Simulation summary

HSE06 run on Sc6Cu5Zn(010) surface (Cmmm, orthorhombic), film 13.7 angstroms in thickness (remark: doubtful: it includes the strain energy of another functional's geometry) finished: surface formation energy = 1.36 J m-2
PET-MAD-S 1.6 (machine-learned potential) run on LaZnAl(100) surface (Imm2, orthorhombic), film 6.9 angstroms in thickness finished: surface formation energy = 1.19 J m-2